DFT results

With hybrid DFT (HSE06), we obtain for Sc on Al's site in alpha-Al2O3 [R-3c] (charge -1, spin 1/2, about C1 symmetry) a net spin on all the Al atoms of 0.05 electrons, a net spin on all the O atoms of 0.23 electrons and a net spin on all the Sc atoms of 0.73 electrons.
Calculations on Tc on Al's site in wurtzite AlN [P63mc] (charge -1, spin 5/2, about C3v symmetry) with r2SCAN on HSE06 geometries yield a net spin on all the Al atoms of 0.34 electrons, a net spin on all the N atoms of 0.97 electrons and a net spin on all the Tc atoms of 3.69 electrons.
Calculations on the Al-vacancy pair (Al_{Hf}–v_{O}) in o-HfO2 [Pca2_1] (charge 0, spin 1/2, on the O site with 4 Hf at a mean 2.18 Å, about C1 symmetry) with r2SCAN on HSE06 geometries (remark: the electron may be partly the host's own) yield a net spin on all the Al atoms of 0.00 electrons, a net spin on all the Hf atoms of 0.67 electrons and a net spin on all the O atoms of 0.33 electrons.